Compound; Symmetry; Functional; Intrinsic resistivity at 300 K [micro-ohm cm]
GaMg3N; Pm-3m; DFT (PBEsol); 15
Pt3NdB; P4mm; r2SCAN meta-GGA; 8
NbBeTe; Cmcm; r2SCAN meta-GGA; 61
Ag2SrKSb2; P-3m1; r2SCAN meta-GGA; 19
Zr2ScN3; P6_3mc; r2SCAN meta-GGA; 31
V2TiC3; P-3m1; DFT (PBEsol); 36
Mo5Nb6Hf; P3m1; r2SCAN meta-GGA; 17
Zr3BSe2; P6_3/mmc; r2SCAN meta-GGA; 25